Task: estimate the PBE+D3(BJ) result for selenium (Se) in P3121, trigonal (+2% [0001] uniaxial strain, lateral dimensions fixed).
Answer: lowest optical phonon at the zone centre (negative if imaginary) 121.0 cm⁻¹

Q: What does EAM (force field) give for hcp Mg in P63/mmc (+2.25% uniaxial strain along [11-20], other dimensions held)?
A: The lowest optical phonon at the zone centre (negative if imaginary) is 135.5 cm⁻¹.

Task: estimate the DFT-PBE result for NaLaHf2O6 in P4/mmm, tetragonal.
Answer: lowest optical phonon at the zone centre (negative if imaginary) -76.22 cm⁻¹

Task: estimate the MACE-MPA-0 (machine-learned potential) result for Mn2GaAl2Ge in P4mm, tetragonal.
Answer: lowest optical phonon at the zone centre (negative if imaginary) 117.0 cm⁻¹